Calculated properties

At the DFT (r2SCAN) level, monoclinic ordered SrHf₀.₅Zr₀.₅As₂ (space group P2/m) shows an average Bader volume of Sr of 19.0 Å3, an average Bader volume of Hf of 14.7 Å3, an average Bader volume of Zr of 14.8 Å3 and an average Bader volume of As of 32.8 Å3.